HfNi2Si2 (I4/mmm) by PBEsol+DMFT => largest lasting moment of a d shell in the paramagnet 0.048 μB, largest instantaneous moment of a d shell 0.963 μB, mass enhancement of the quasiparticles 1.137